Calculated properties

DFT (r2SCAN) gives Ca₂PdSi [No. 38] a visible light transmission (VLT) through a 10 nm film of 35 %. DFT (r2SCAN) gives AuHfN [No. 59] a visible light transmission (VLT) through a 10 nm film of 46 %. DFT (r2SCAN) gives Ba4PdAu2 [C2/m] a main component V_zz of the EFG tensor at Au of 0.36 ×10²¹ V/m² and a η of the EFG at Au of 0.88. r²SCAN+rVV10 with HSE06 band edges predicts that a Mn dopant on a Sn site (Mn_Sn) in orthorhombic tin selenide [No. 62] (at the allowed chemical potentials that minimize its formation energy) has a defect formation energy E^f for a mid-gap Fermi level of 0.97 eV. r²SCAN with spin–orbit coupling gives BiCrAsO6 [C2] a MAE density of 0.080 MJ/m³ and a magnetocrystalline anisotropy (MCA) of 0.054 meV per magnetic atom. DFT (r2SCAN) predicts that Sr₂Ir₂Zn [No. 71] has an abs(C_Q) for Ir of 369 MHz and a highest ν_NQR(Ir) of 202 MHz. DFT (r2SCAN) predicts that HfIrIn [No. 189] has a main component V_zz of the EFG tensor at Hf of 10.3 ×10²¹ V/m², an abs(C_Q) for Hf of 835 MHz and a highest ν_NQR(Hf) of 164 MHz. r²SCAN with spin–orbit coupling gives RaFeIO₆ [No. 149] a MAE density of 0.085 MJ/m³ and a magnetocrystalline anisotropy (MCA) of 0.076 meV per magnetic atom.